| formula | symmetry | case | method | remark | initial-state EB(defective) − EB(pristine) for Ge 2p, averaged over 4 atoms 2.4 Å from the defect center [eV] |
|---|---|---|---|---|---|
| zinc-blende SiGe | F-43m | P on Si's site, an ordered alloy, charge +1 | DFT (r2SCAN) | such values missed their lab check; metastable, as the same atoms form a lower defect; one k-point can split like atoms by about 0.3 eV | 0.78 |